Simulation summary

niobium disilicide (NbSi$_{2}$) (space group P6$_{2}$22) was studied in RPBE + defect scattering theory (remark: not checked against measurements; this defect holds the excess only above a site fraction of about 3e-13 at 400 °C), where its residual resistivity per at.% of excess Nb (dilute limit, with Nb on Si's site as the compensating defect) equals 57.7 μΩ cm.